[Ga(C<sub>2</sub>H<sub>8</sub>N<sub>2</sub>)(OH)(H<sub>2</sub>O)<sub>3</sub>]²⁺ complex in water, octahedral, singlet, ligand bound by 2 amine N; ligand, in any protonation state: ethylenediamine by ωB97M-V/SMD//B3LYP-D4 with no outer waters => E(HOMO) -10.947 eV, LUMO level (possibly a diffuse orbital) 0.321 eV, implicit solvation energy -913.9 kJ/mol, dipole moment relative to the centre of mass 7.63 D
aqueous-phase [Zn(C<sub>2</sub>H<sub>5</sub>O<sub>7</sub>P<sub>2</sub>)(H<sub>2</sub>O)<sub>4</sub>]−, octahedral, singlet, ligand bound by 2 phosphoryl O, protonated at alcohol O and phosphoryl O; ligand, in any protonation state: 1-hydroxyethane-1,1-diphosphonate by ωB97M-V/SMD//B3LYP-D4 with no outer waters => E(HOMO) -9.288 eV, LUMO level (possibly a diffuse orbital) 0.521 eV, implicit solvation energy -440.5 kJ/mol, dipole moment relative to the centre of mass 19.95 D
water-solvated [Ca(C<sub>6</sub>H<sub>4</sub>O<sub>2</sub>)(H<sub>2</sub>O)<sub>6</sub>] complex, capped octahedral, singlet, ligand bound by 1 phenolic O; ligand, in any protonation state: catecholate by ωB97M-V/SMD//B3LYP-D4 with no outer waters => E(HOMO) -7.034 eV, LUMO level (possibly a diffuse orbital) 0.487 eV, implicit solvation energy -231.7 kJ/mol, molecular electric dipole moment 22.95 D
aqueous [Pt(OH)(H2O)3]⁺, square planar, singlet by ωB97M-V/SMD//B3LYP-D4 with no outer waters => E(HOMO) -9.668 eV, LUMO level (possibly a diffuse orbital) 0.539 eV, implicit solvation energy -347.3 kJ/mol, dipole moment relative to the centre of mass 8.51 D
aqueous [Hg(NO3)(H2O)5]⁺, octahedral, singlet, ligand bound by 1 O; ligand, in any protonation state: nitrate by ωB97M-V/SMD//B3LYP-D4 with no outer waters => E(HOMO) -10.302 eV, LUMO level (possibly a diffuse orbital) -0.330 eV, implicit solvation energy -407.1 kJ/mol, dipole moment relative to the centre of mass 15.71 D
aqueous [CrO2Cl(OH)], tetrahedral, singlet by ωB97M-V/SMD//B3LYP-D4 with no outer waters => E(HOMO) -11.577 eV, LUMO level (possibly a diffuse orbital) -2.078 eV, implicit solvation energy -31.9 kJ/mol, molecular electric dipole moment 3.56 D
aqueous [ZnF3(H2O)2]⁻, trigonal bipyramidal, singlet by ωB97M-V/SMD//B3LYP-D4 with no outer waters => E(HOMO) -11.111 eV, LUMO level (possibly a diffuse orbital) 0.803 eV, implicit solvation energy -347.0 kJ/mol, dipole moment relative to the centre of mass 3.31 D
aqueous [Ni(C3H4N2)(OH)(H2O)4]⁺, octahedral, triplet, ligand bound by 1 ring N, protonated at ring N; ligand, in any protonation state: imidazole by ωB97M-V/SMD//B3LYP-D4 with no outer waters => E(HOMO) -9.238 eV, LUMO level (possibly a diffuse orbital) 0.560 eV, implicit solvation energy -305.1 kJ/mol, dipole moment relative to the centre of mass 7.04 D
[Pt(C<sub>2</sub>H<sub>7</sub>NO)(H<sub>2</sub>O)<sub>2</sub>]²⁺ complex in water, square planar, singlet, ligand bound by 1 alcohol OH and 1 amine N, protonated at coordinated alcohol O; ligand, in any protonation state: ethanolamine by ωB97M-V/SMD//B3LYP-D4 with no outer waters => E(HOMO) -10.088 eV, LUMO level (possibly a diffuse orbital) 0.316 eV, implicit solvation energy -888.5 kJ/mol, dipole moment relative to the centre of mass 3.61 D
water-solvated [Zr(C<sub>3</sub>H<sub>2</sub>O<sub>4</sub>)(OH)<sub>2</sub>(H<sub>2</sub>O)<sub>3</sub>] complex, distorted pentagonal bipyramidal, singlet, ligand bound by 2 carboxyl O; ligand, in any protonation state: malonate by ωB97M-V/SMD//B3LYP-D4 with no outer waters => E(HOMO) -10.042 eV, LUMO level (possibly a diffuse orbital) 0.555 eV, implicit solvation energy -264.5 kJ/mol, molecular electric dipole moment 22.19 D
aqueous [SbF<sub>5</sub>]²⁻ ion, distorted square pyramidal, singlet by ωB97M-V/SMD//B3LYP-D4 with no outer waters => E(HOMO) -8.857 eV, LUMO level (possibly a diffuse orbital) 1.324 eV, implicit solvation energy -853.9 kJ/mol, dipole moment relative to the centre of mass 5.19 D
water-solvated [Zn(OH)<sub>2</sub>(H<sub>2</sub>O)<sub>3</sub>] complex, distorted trigonal bipyramidal, singlet by ωB97M-V/SMD//B3LYP-D4 with no outer waters => E(HOMO) -9.978 eV, LUMO level (possibly a diffuse orbital) 0.637 eV, implicit solvation energy -187.9 kJ/mol, molecular electric dipole moment 10.64 D